DFT results

With PBEsol ΔSCF on r²SCAN+rVV10 geometries, we obtain for a C atom (in a molecule with no bond to the surface; bonded to 3 H and C; 2.2 Å above the adsorbate-free surface's top heavy atom) of intact adsorbed Hf(MeCp)2Me(OMe) on α-cristobalite SiO2(101) with 2.4 OSiMe3 and 2.4 OH per nm² (coverage 0.61 per nm²) (remark: not checked against measurements; one of several forms of this termination) a core-level C 1s binding-energy shift (relative to C bonded to 3 H and C in gaseous Hf(MeCp)2Me(OMe)) of -0.81 eV. With GGA-PBEsol, we obtain for In_2 cluster on TiN(111) with NH at 100% of the next-layer N sites (before reaction with the surface) (remark: the same calculation in r2SCAN+rVV10 missed its lab check; the heaped form may be barely stable, or a saddle; an idealized termination) an energy of the heaped or upright form less the flat-lying form of 0.96 eV. Calculations on the dissociation of SiH(CH3)3* into SiH(CH3)2* and CH3* on the Ru(0001) surface precovered with CH3 at 5.9 nm⁻² (1.02 nm² surface supercell) with RPBE//rev-vdW-DF2 (remark: any barrier to entering the layer is left out; only an estimate, as no saddle converged) yield an energy of the transition state relative to the gas-phase reactant of 1.76 eV. Calculations on a Ga atom (bonded to 4 O; to 5 O without the defect; 2.18 Å from the defect) at an O vacancy holding one H (charge +1; as H on metal; the missing O was bonded to 2 Ga and 2 Zn; nearest metals Ga at 1.7 Å, Ga at 2.2 Å, Zn at 2.5 Å, Zn at 2.5 Å and Zn at 2.9 Å) in amorphous Ga-Zn oxide (Ga:Zn = 2:1) with LAK on r²SCAN geometries (remark: such values missed their lab check; a learned potential made the glass) yield a quadrupole coupling C_Q of ⁷¹Ga of 31.3 MHz. With rev-vdW-DF2, we obtain for SiH3CH3 adsorbed on the Co/Si-terminated (100) surface of CoSi precovered with 0.6 iPr-dad per nm² (1.56 nm² cell, iPr-dad: 1,4-diisopropyl-1,4-diazabutadiene) (remark: this method missed its lab check on clean surfaces; an adsorbed state may be short-lived; it may split as it lands) an adsorption energy (negative if bound) of -1.25 eV. With PBE0-D3(BJ)//ωB97X-D3(BJ), we obtain for the gas-phase dissociative ionization e⁻ + InMe2(iPr-amd) → InMe2 + iPr-amd⁺ (rearranged) + 2 e⁻ (iPr-amd: N,N'-diisopropylacetamidinato) (remark: not checked against measurements) a thermochemical threshold energy at 0 K of 9.19 eV. With r²SCAN with semicore states, we obtain for an O atom (bonded to 1 In, 1 Ga and 1 Zn at 1.86 to 2.14 Å) in amorphous InGaZnO_x (In/Ga/Zn molar ratio 2/1/2) (pristine, quenched model 5) (remark: such values missed their lab check; a learned potential made the glass) a quadrupole coupling C_Q of ¹⁷O of 5.23 MHz. With r²SCAN+rVV10, we obtain for the band of the Ga-O stretch of OH bonded to Ga (the higher in wavenumber of 2 such; one mode per cell) at the reacting site before the step O-HfCl3* + H2O → O-HfCl2(OH)* + HCl (earlier: HfCl4 binds at O-H and loses Cl as HCl) on amorphous InGaZnO4 with 6.9 OH per nm² (1.2 nm² cell) (remark: such values missed their lab check in r2SCAN+rVV10; one small patch, and a learned potential made the glass; other bonds also changed, which the equation doesn't show) a harmonic wavenumber of 677 cm-1 and a harmonic wavenumber with D in place of H of 665 cm-1. Calculations on ZrO2 in the antipolar orthorhombic phase, space group Pbca (No. 61) (in-plane lattice fixed to the polar phase's (101) plane at +2% biaxial strain, most stable orientation of this phase) with DFT-LDA (remark: not checked against measurements) yield an energy relative to the polar Pca21 film of -5.2 meV per formula unit. With r²SCAN with semicore states, we obtain for a Ga atom (bonded to 4 O at 1.82 to 1.88 Å) (the highest in coupling of 3 such) in amorphous InGaZnO_x (In/Ga/Zn molar ratio 1/4/1) (pristine, quenched model 3) (remark: such values missed their lab check; a learned potential made the glass) a quadrupole coupling C_Q of ⁷¹Ga of 23.3 MHz. With rev-vdW-DF2, we obtain for the reaction Al(EtCp)Cl* → Al(EtCp)* + Cl* on Al/Ru-terminated RuAl(110) a Al-Cl distance in the transition state (breaking bond) of 2.85 Å, a magnitude of the transition state's imaginary frequency (rigid slab) of 110 cm-1, a net Bader charge on the adsorbate in the transition state of -0.04 e and a zero-point correction to the forward barrier of -0.01 eV. With r²SCAN+rVV10//rev-vdW-DF2, we obtain for adsorbed atomic I on the Al-terminated (001) surface of θ-phase CuAl2 with a preadsorbed Cu coverage of 21.9 nm⁻² (1.46 nm² surface supercell) (remark: the same calculation in rev-vdW-DF2 missed its lab check on clean surfaces; the surface itself rearranges; the layer rearranges into a lower form than its reference; the layer is metastable) an adsorption energy (negative if bound) of -3.33 eV and a change in adsorption energy from the clean surface (positive if weaker) of -0.35 eV.